DFT results

crystal; symmetry; method; remark; N(E) within ~0.4 eV of E_F [states/eV per atom]
Ta2WNbSe8; P3m1, No. 156; LDA; doubtful; 0.540